Calculated properties

When Mo2N (phase not stated) is measured, the bulk modulus is 301 GPa.
Task: estimate the r2SCAN meta-GGA result for Mo2N (C2/m).
Answer: bulk modulus B 319 GPa

Q: What does r2SCAN meta-GGA give for Ni5BeB2 (I4/mcm)?
A: The shear modulus of elasticity is 82 GPa and the tensile modulus is 221 GPa.